Computed values

formula	space group	system	method	remark	result
gaseous SnCl4(NCMe)⁺	-	doublet, cation of: (acetonitrile)tetrachlorotin	ωB97X-D3(BJ)	-	shortest center-to-ligand Sn-Cl distance 2.247 Å; longest Sn(center)–Cl(ligand) distance 2.515 Å; Sn–N distance 2.200 Å; narrowest Cl–Sn–Cl angle 66 degrees; max. bond angle Cl-Sn-Cl 122 degrees; smallest angle between Sn–Cl and Sn–N bonds at the same Sn atom 90 degrees
SiH$_2$Cl$_2$ on AlN(0001) where each top Al atom carries either NH$_2$ (three in four) or NH$_3$ (one in four)	-	coverage 1.00 per nm², intact	RPBE-D3//r2SCAN+rVV10	not checked against measurements; the slab has an unscreened polarization field	adsorption energy (negative if bound) -0.35 eV
pair of neutral Mo and Re atoms in vacuum	-	lowest electronic state found, head-on collision, by centre-of-mass energy	scalar-relativistic PBE0	not checked against measurements	r$_{min}$ at 300 eV 0.941 Å; r$_{min}$ at 1000 eV 0.714 Å; r$_{min}$ at 3000 eV 0.525 Å
amorphous In-Ga-Zn-O (In:Ga:Zn = 2:2:1)	-	H atom (of a hydroxyl; nearest O at 0.973 and 2.29 Å; its O has In at 2.22 Å (which has 5 O), In at 2.28 Å (6 O), In at 2.42 Å (5 O)) at interstitial H (charge +1; as a hydroxyl; nearest metals In at 2.6 Å, In at 2.8 Å, In at 2.9 Å, In at 3.0 Å and Ga at 3.1 Å)	LAK on r2SCAN geometries	such values missed their lab check, which had only other elements; a learned potential made the glass	nuclear quadrupole coupling constant C_Q of ²H 0.276 MHz; EFG tensor asymmetry 0.03
an O vacancy holding two H in amorphous Ga2O3	-	Fermi level at the conduction band minimum, against ½O2 and ½H2	HISS	a learned potential made the glass; not checked against measurements	site-to-site variation (standard deviation) of ΔH$_f$ for the defect with charge +2 0.35 eV; site-to-site variation (standard deviation) of ΔH$_f$ for the defect with charge 0 0.34 eV
thermal ALD of Ni2Si on Ni-terminated δ-Ni2Si(100) (axes b < a < c) from Ni(EtCp)2, then Si2Cl6, then H2	-	doses: 10 Pa for 2 s then 100 Pa for 10 s then 100 Pa for 10 s, with 5 s purges	a mean-field microkinetic model on rev-vdW-DF2 (worse than guessing on published processes)	this model missed its lab check; growth from the precursor alone may be false; the model has no sink for the precursor's carbon, so any that stays limits growth; no sign that the precursor is stable; rests on which adsorbates are assumed to crowd each other; the precursor may go on decomposing, so the real window may end far lower; the film may be impure	highest temperature of the ALD window, scanned from 50 to 400 °C 150 °C
tetragonal Sr$_4$In$_2$N	I4$_1$/amd	r2SCAN structure	HSE06	-	specific Sharvin conductance, (001) plane 0.0475 ×10¹⁵ S/m²; specific Sharvin conductance, (100) plane 0.207 ×10¹⁵ S/m²; specific Sharvin conductance, (110) plane 0.214 ×10¹⁵ S/m²; specific Sharvin conductance, (101) plane 0.205 ×10¹⁵ S/m²; specific Sharvin conductance, (111) plane 0.213 ×10¹⁵ S/m²
gas-phase ion-pair formation e⁻ + SiH2(OMe) → SiH(OMe)⁺ + H⁻ + e⁻	-	-	B2GP-PLYP-D3(BJ)//ωB97X-D3(BJ)	not checked against measurements	thermochemical reaction threshold ΔE(0 K) 10.08 eV
cubic Ni$_3$Si	Pm$\bar{3}$m	0.2 at.% excess Si	r2SCAN + transition-state theory with r2SCAN vibrations	this method missed its lab check on diffusion in compounds; uses lower magnetic states in which it wasn't relaxed	Arrhenius activation energy of the Si net-transport diffusion coefficient (not the tracer one) at 300 °C 2.21 eV; log10 of the mass-transport (non-tracer) diffusion coefficient of Si in cm²/s at 100 °C -33.4; log10 of the mass-transport (non-tracer) diffusion coefficient of Si in cm²/s at 300 °C -23.0; log10 of the mass-transport (non-tracer) diffusion coefficient of Si in cm²/s at 400 °C -20.1; Arrhenius prefactor of the net-transport (non-tracer) diffusivity of Si 0.0003 cm²/s; activation volume for net-transport (non-tracer) diffusion of Si 0.84 atomic volumes
Al(CH3)F2 adsorbed on Al/Ni-terminated NiAl(110)	-	-	detailed balance with unit sticking on RPBE//rev-vdW-DF2	the same calculation in rev-vdW-DF2 missed its lab check on binding energies	log10(k$_d$/s⁻¹) for desorption at 200 °C 7.7; log10(k$_d$/s⁻¹) for desorption at 300 °C 9.3; log10(k$_d$/s⁻¹) for desorption at 400 °C 10.5
the reaction OSiO* → SiO* + O* on Si-terminated tetragonal WSi2(112)	-	-	RPBE//rev-vdW-DF2	not checked against measurements; the surface itself rearranges	ΔE$_{rxn}$ (species adsorbed separately) 0.79 eV
gas-phase dissociative ionization e⁻ + Ir(allyl)(CO)3 → Ir(allyl)(CO)2 + CO⁺ + 2 e⁻	-	-	B2GP-PLYP-D3(BJ)//ωB97X-D3(BJ)	not checked against measurements	thermochemical reaction threshold ΔE(0 K) 14.94 eV
gaseous As(CF3)	-	name: (trifluoromethyl)arsenic	ωB97X-D3(BJ)	-	zero-point energy 0.372 eV; ω$_{min}$ (harmonic) 229 cm⁻¹; maximum harmonic wavenumber ν̃_max 1168 cm⁻¹
a-InGaZnO$_4$ (low density, 4.75 g/cc)	-	O atom (bonded to 2 Ga; to 1 In and 2 Ga without the defect; 2.48 Å from the defect) at an O vacancy (charge +2; the missing O was bonded to 1 In and 1 Ga; nearest metals In at 2.4 Å, Ga at 2.5 Å, In at 3.0 Å, Ga at 3.3 Å and Zn at 3.3 Å)	r2SCAN	such values missed their lab check; a learned potential made the glass; includes a lasting rearrangement of the glass	¹⁷O C_Q -5.81 MHz; EFG tensor asymmetry 0.44
fluorine interstitial defect in a-In-Ga-O, In/Ga = 1/2	-	at a site where it rests at charge -1 as a fluoride ion, with F bonded to Ga at 1.99 Å, In at 2.17 Å, In at 2.26 Å, Fermi level at the conduction band minimum, against ½F2	DD-PBE0	a learned potential made the glass; not checked against measurements; one site in one model	energy of formation for charge state -1 -3.46 eV
5-layer stack of GaS in AbbA BccB AbbA BccB AbbA stacking	-	sites lettered from the bottom, anions in capitals	r2SCAN+rVV10	-	lattice constant a (taken from the isolated layer and kept fixed) 3.576 Å